DFT-PBE predicts that Pt4GeSi3 (Cmc21) (+0.5% biaxial strain in the (001) plane) has a D(E) averaged from about 0.4 eV below to about 0.4 eV above EF of 0.272 states/eV per atom, an energy relative to the unstrained structure of 0.610 meV per atom and an average of the two in-plane principal stresses (tension taken as positive) of 1.230 GPa.